Simulation summary

formula  symmetry  case  functional  50% quantile of the κ_L-weighted phonon frequency distribution for a 100 nm grain size [1/cm]  90% quantile of the κ_L-weighted phonon frequency distribution for a 100 nm grain size [1/cm]
half-Heusler ThNiSn  -  at 600 K  DFT-r2SCAN  69  107
Sc2GeO5  C2/c, No. 15  at 600 K  DFT-r2SCAN  81  216
Na2MgGeO4  Pc  at 300 K  DFT-r2SCAN  77  189
MgCrN2  P63/mmc, No. 194  at 300 K  DFT-r2SCAN  229  393
β-GaSe  -  at 300 K  r2SCAN+rVV10  66  110
Al2TeSe2  I41md, No. 109  at 300 K  r2SCAN+rVV10  44  142
Gd2Pd2O5  P42/m, No. 84  at 300 K  DFT-r2SCAN  70  224
LaFeN2  P3121, No. 152  at 600 K  DFT-r2SCAN  62  134